r²SCAN+rVV10 run on TaMnFeSn(110) surface (F-43m, No. 216), 6.4 Å thin film finished: net magnetic moment = 1.3 μB/atom